Simulation summary

Pt3S2Se4 in #156, substitutional antimony on the sulfur site (Sb_S) (site 1 of 2), sublattice concentration 1/8 by r2SCAN => near-Fermi-level density of states (DOS, window half-width ≈ 0.4 eV) 0.172 states/eV per atom